Simulation summary

At the PET-MAD, by classical dynamics level, Ag3S8Ta4 in P63mc (element: Ag, temperature: 600, vacancies: 0) shows a log10 of Ag's tracer diffusion coefficient (or its upper limit) at 600 K in the perfect crystal, in dynamics under a universal potential of -4.81 cm²/s and an activation energy of Ag's diffusion in the perfect crystal, in dynamics under a universal potential of 0.16 eV.